formula, symmetry, case, theory, result
AgMnF3, "R-3c, no. 167", start: HSE06, spin-polarised G0W0@HSE06 (with PBE+U's spin-orbit coupling added), band gap by G0W0 from HSE06 with spin-orbit coupling 4.79 eV; splitting of the conduction edge between the spins by G0W0 from HSE06 with spin-orbit coupling 0.00 eV
KZnCrO3, R3m, start: HSE06, spin-polarised G0W0@HSE06 (with PBE+U's spin-orbit coupling added), band gap by G0W0 from HSE06 with spin-orbit coupling 4.81 eV; splitting of the conduction edge between the spins by G0W0 from HSE06 with spin-orbit coupling 0.10 eV; margin from the conduction edge up to the lowest empty d level by G0W0 from HSE06 with spin-orbit coupling 0.50 eV
Mg2VO3, "C2/m, no. 12", start: HSE06, spin-polarised G0W0@HSE06 (with PBE+U's spin-orbit coupling added), band gap by G0W0 from HSE06 with spin-orbit coupling 4.16 eV; splitting of the conduction edge between the spins by G0W0 from HSE06 with spin-orbit coupling 0.00 eV; margin from the conduction edge up to the lowest empty d level by G0W0 from HSE06 with spin-orbit coupling 1.34 eV
K2NiFeO4, "I-4, no. 82", start: HSE06, spin-polarised G0W0@HSE06 (with PBE+U's spin-orbit coupling added), band gap by G0W0 from HSE06 with spin-orbit coupling 3.39 eV; splitting of the conduction edge between the spins by G0W0 from HSE06 with spin-orbit coupling 1.52 eV; margin from the conduction edge up to the lowest empty d level by G0W0 from HSE06 with spin-orbit coupling 0.00 eV
MnF3, "C222_1, no. 20", start: HSE06, spin-polarised G0W0@HSE06 (with PBE+U's spin-orbit coupling added), band gap by G0W0 from HSE06 with spin-orbit coupling 3.95 eV; splitting of the conduction edge between the spins by G0W0 from HSE06 with spin-orbit coupling 2.42 eV; margin from the conduction edge up to the lowest empty d level by G0W0 from HSE06 with spin-orbit coupling 0.00 eV
InVF3, "R-3, no. 148", start: HSE06, spin-polarised G0W0@HSE06 (with PBE+U's spin-orbit coupling added), band gap by G0W0 from HSE06 with spin-orbit coupling 3.03 eV; splitting of the conduction edge between the spins by G0W0 from HSE06 with spin-orbit coupling 0.00 eV
RbCoO2, "I-42d, no. 122", start: HSE06, spin-polarised G0W0@HSE06 (with PBEsol+U's spin-orbit coupling added), band gap by G0W0 from HSE06 with spin-orbit coupling 3.25 eV; splitting of the conduction edge between the spins by G0W0 from HSE06 with spin-orbit coupling 0.00 eV; margin from the conduction edge up to the lowest empty d level by G0W0 from HSE06 with spin-orbit coupling 0.00 eV
Cs2CrF6, "Fm-3m, no. 225", start: HSE06, spin-polarised G0W0@HSE06 (with PBE+U's spin-orbit coupling added), band gap by G0W0 from HSE06 with spin-orbit coupling 5.15 eV; splitting of the conduction edge between the spins by G0W0 from HSE06 with spin-orbit coupling 1.36 eV; margin from the conduction edge up to the lowest empty d level by G0W0 from HSE06 with spin-orbit coupling 0.00 eV